First-principles data

We ran r2SCAN+rVV10 on the band of the antisymmetric deformation of CH3 bonded to Ru and Si (the lower in wavenumber of 2 such; 2 modes per cell) at the reacting site after the step SiHMe3 → SiMe3* + H* on pristine Ru(0001) (lateral cell size 1.0 nm²) (remark: such values missed their lab check in r2SCAN+rVV10; the product may have lower forms) and found that its harmonic wavenumber of the band's lowest mode is 1319 cm-1 and its harmonic wavenumber of the band's highest mode is 1336 cm-1.
When the band of the bend of OH bonded to Si (mixed with the Si-O stretch of OH bonded to Si; the lower in wavenumber of 2 such; 3 modes per cell) at the reacting site after the step O-H* + HfCl4 → O-HfCl3* + HCl on amorphous SiO2 with 4.1 OH/nm² (lateral cell size 1.5 nm²) is calculated with r2SCAN+rVV10 (remark: such values missed their lab check in r2SCAN+rVV10; one small patch, and a learned potential made the glass; the product may have lower forms), the harmonic wavenumber of the band's lowest mode is 871 cm-1, the harmonic wavenumber of the band's highest mode is 899 cm-1, the harmonic wavenumber (as seen by a field normal to the surface) is 890 cm-1 and the harmonic wavenumber (as seen by a field parallel to the surface) is 882 cm-1.
When the band of the antisymmetric C-H stretch of CH3 bonded to Ga (2 modes per cell) at the reacting site after the step GaMe3 → GaMe2* + Me* on bare Mo(110) (1.1 nm² cell) is calculated with r2SCAN+rVV10 (remark: such values missed their lab check in r2SCAN+rVV10; the product may have lower forms), the harmonic wavenumber of the band's lowest mode is 3101 cm-1 and the harmonic wavenumber of the band's highest mode is 3130 cm-1.